Calculated properties

1. hydroxylated monoclinic HfO2(001), with 7.6 bridging OH per nm², reaction O-H* + AlMe3 → O-AlMe2* + CH4 (first ligand exchange), 1.06 nm² cell: transition-state theory on RPBE//r2SCAN+rVV10 (remark: r2SCAN+rVV10 missed its lab check on barriers) log10 of the rate constant of crossing the barrier in s⁻¹ (from the adsorbed state, 100 °C) 11.0, log10 of the rate constant of crossing the barrier in s⁻¹ (from the adsorbed state, 200 °C) 11.6, log10 of the rate constant of crossing the barrier in s⁻¹ (from the adsorbed state, 300 °C) 11.9
2. bare Ru(0001), reaction Ru(EtCp)2 → C14H17Ru* + H* (by C-H scission; Ru(EtCp)2 = bis(ethylcyclopentadienyl)ruthenium) at a full inhibitor layer of diethyl sulfide (bound by Et2S → C2H5S* + C2H5*; 2.5 per nm²), 1.57 nm² cell, gas at 10 Pa: transition-state theory on r2SCAN+rVV10 (remark: not checked against measurements; an unconfirmed saddle; the inhibitors move aside, over an unknown barrier; with estimated vibrations) Arrhenius activation energy of the reaction from the adsorbed state (250 °C) 1.12 eV, log10 of the prefactor of the reaction from the adsorbed state in s⁻¹ (250 °C) 12.8, log10 of the rate constant of the reaction from the adsorbed state in s⁻¹ (250 °C) 2.1, log10 of the reverse rate constant in s⁻¹ (250 °C) 9.6, log10 of the reaction probability per collision (250 °C) -9.5
3. amorphous Si3N4 with 4.3 NH2 and 4.3 NH per nm², bis(ethylcyclopentadienyl)ruthenium adsorbed on a full inhibitor layer of butylamine (bound by BuNH2 → C4H11N*; 1.7 per nm²), less one molecule per cell,, 1.16 nm² cell: optB88-vdW//r2SCAN+rVV10 (remark: not checked against measurements; one patch of a glass that a learned potential made; the slab has a lower form) molecular adsorption energy (negative if bound) -1.31 eV
4. e + SnF₂(OH) → F + SnF(OH)+ + 2e (dissociative ionization, gas phase): CCSD(T)//ωB97X-D3(BJ) (remark: not checked against measurements) thermochemical threshold energy at 0 K 13.00 eV
5. α-Al₂O₃, sulfur-for-oxygen substitution (S_O), net spin 1 μB at charge +3 and 0 μB at charge +2, in a metastable form at charge +3: HSE06 (remark: one charge is never the lowest (negative U); such energies were too low in their lab check) vertical emission energy if radiative (electron capture at charge +3) 5.79 eV, vertical photoionization energy (hole release from charge +3) 2.32 eV
6. 2H-MoS₂ in P6₃/mmc, No. 194, sodium interstitial (Naᵢ): r2SCAN+rVV10 with HSE06 band edges (remark: a lower state may be missing) highest stable charge 1 e, lowest stable charge 0.00 e
7. TaC in Fm-3m, No. 225, coherent twin boundary through the anions on (111): RPBE on r2SCAN geometries (remark: not checked against measurements) fault energy 466 mJ/m²
8. the gas-phase dissociative electron attachment e⁻ + V(OH)3 → V(OH)2⁻ + OH: B2GP-PLYP-D3(BJ)//ωB97X-D3(BJ) (remark: not checked against measurements; a ground state's spin is unsure) thermochemical threshold energy at 0 K 3.78 eV
9. amorphous Ga2O3, Ga atom (with a share of the trapped electrons; neighbours O at 1.87, 1.89 and 1.96 Å; nearest metal Ga at 2.38 Å; 2.82 Å from the defect) at interstitial H (charge -1; as a hydroxyl; nearest metals Ga at 2.4 Å, Ga at 2.4 Å, Ga at 2.8 Å, Ga at 3.0 Å and Ga at 3.3 Å): r2SCAN ΔSCF (remark: not checked against measurements; a learned potential made the glass; metals trap two of the electrons, and in HSE06 such forms are almost never as stable as charge +1; includes a lasting rearrangement of the glass; without the cell's charged background, about 0.2 eV higher per unit of positive charge) core-level Ga 2p binding-energy shift (relative to its element's mean in the defect-free film) -0.30 eV
10. metathesis reaction WCl₆ + AlH(CH₃)₂ → WHCl₅ + Al(CH₃)₂Cl in the gas phase: ωB97X-D3(BJ) activation entropy at 298 K and 1 bar (from separated reactants, singlet path) -152.8 J/(mol K), zero-point contribution to the activation enthalpy (from separated reactants, singlet path) 5.4 kJ/mol
11. graphite (0001), one impact of a neutral 14 eV Ar atom, incident at 60° from the normal, on a line that passes 1.74 Å from C at the top and 1.03 Å from C at the top, slab at 0 K: r2SCAN molecular dynamics (remark: one trajectory, not a mean) greatest depth of the Ar (below the host's highest atom, negative above it) -1.91 Å, closest approach of the projectile to any C atom 2.19 Å, greatest recoil energy of any of the slab's C atoms 0.74 eV
12. layer of atomic carbon adsorbed on silicon-terminated C49-TiSi₂(021) (cell axes ordered a < c < b), 1.36 nm² cell: rev-vdW-DF2 (remark: not checked against measurements; lies above a mixture of thinner and denser layers in rev-vdW-DF2) mean formation energy per adsorbate (4.4 per nm², against CH4(g) and H2(g)) 1.50 eV
13. bare Co(0001), reaction [C5H14NSi]* + CoCp2 → C5H5* + [C5H14NSi]Co(C5H5)* (CoCp2 = bis(cyclopentadienyl)cobalt) at a full inhibitor layer of (dimethylamino)trimethylsilane (bound by SiMe3(NMe2) → SiC5H14N* + ½ H2; 2.0 per nm²), 1.47 nm² cell, gas at 10 Pa: transition-state theory on r2SCAN+rVV10 (remark: not checked against measurements; from a constrained structure, not a true saddle; the final products' energy is unknown; with estimated vibrations) log10 of the net rate per site in s⁻¹, ignoring competing reactions (150 °C) -23.2, log10 of the net rate per site in s⁻¹, ignoring competing reactions (250 °C) -19.0, log10 of the net rate per site in s⁻¹, ignoring competing reactions (350 °C) -16.2
14. gas-phase negative-ion formation process BaS + e⁻ → S⁻ + Ba: r2SCAN-D4//ωB97X-D3(BJ) (remark: not checked against measurements) thermochemical threshold energy at 0 K 2.86 eV
15. low-density a-InGaZnO₄ model with ρ = 5.24 g·cm⁻³, O atom (bonded to 2 In and 1 Ga; 3.29 Å from the defect) at an O vacancy (charge 0; the missing O was bonded to 2 Ga and 1 Zn; nearest metals Zn at 1.4 Å, Ga at 1.7 Å, Ga at 2.8 Å, Ga at 3.6 Å and In at 3.7 Å): LAK on r2SCAN geometries (remark: such values missed their lab check; a learned potential made the glass) quadrupole coupling C_Q of ¹⁷O 4.27 MHz
16. InP, interstitial phosphorus (Pᵢ), charge 0, spin 1/2, about Cs symmetry, nucleus: In with 5 P at 2.53 to 2.93 Å, 2.93 Å from the atom with the most spin, mean of 2 alike: r2SCAN on HSE06 geometries net spin on the atom (in its Voronoi cell) 0.012 electrons